First-principles data

β-Si3N4 [P63/m], interstitial As, charge +2, 1 unpaired electron, no free-carrier scattering, 1e20 defects/cm³, averaged over directions by HSE06 (partly with r²SCAN force constants) + T-matrix and Boltzmann transport (remark: the same calculation in r2SCAN missed its lab check on dopants that give free carriers; the defect's scattering is probably a little low; leaves out scattering by the defect's spin or reorientation; this method makes the pure crystal's conductivity far too high; rough, as an atom is too loosely held to be harmonic) -> increase in thermal resistivity at 300 K 3.4 m K/kW